With r²SCAN, we obtain for the (10-1) surface of CaBi<sub>2</sub>Se<sub>4</sub> (P2/m, monoclinic) a surface energy of 0.28 J/m2.